Computed values

When the (110) surface of PtSi2 (Pnnm) (slab: large) is calculated with RPBE, the adsorption energy of CO by RPBE is -0.39 eV.
We ran RPBE on Y₄Pt₉Al₂₄ (001) (C2/m) and found that its adsorption energy of CO by RPBE is -0.55 eV.
When In₃Te₂ (0001) (P3̄m1) is calculated with RPBE, the adsorption energy of CO by RPBE is -0.01 eV.
We ran RPBE on PbLu₆Bi₉Te₂₄ (0001) (R3m) and found that its adsorption energy of CO by RPBE is -0.01 eV.
We ran RPBE on LuRh₂Cd₂ (001) (I4/mmm) and found that its adsorption energy of CO by RPBE is -0.01 eV.
We ran RPBE on MgCuGa2 (Cmcm) (slab: large) (remark: −0.61 eV on another face) and found that its adsorption energy of CO by RPBE is -0.37 eV.
We ran RPBE on MoGaSi (Fdd2) (remark: −1.72 eV on another face) and found that its adsorption energy of CO by RPBE is -1.41 eV.
When RhPdAuIn₂ (511) (Cmmm) is calculated with RPBE, the adsorption energy of CO by RPBE is -1.56 eV.
When CaY₇Si₈Te₂₄ (0001) (R3) is calculated with RPBE, the adsorption energy of CO by RPBE is -0.01 eV.
When Ta₂InC (0001) (R3̄m) is calculated with RPBE, the adsorption energy of CO by RPBE is -0.01 eV.
When SmNi₃Ge₃ (116) (I4/mmm) is calculated with RPBE, the adsorption energy of CO by RPBE is -1.35 eV and the adsorption energy of O less that of CO by RPBE is 1.11 eV.
We ran RPBE on the (010) surface of CrGaB (Cmcm) (slab: large) and found that its adsorption energy of CO by RPBE is -0.33 eV.